Zn2SO4 (space group P2/c), +0.75% biaxial strain parallel to (001) / PBE+D3(BJ) / conduction-band effective mass: 0.39 m0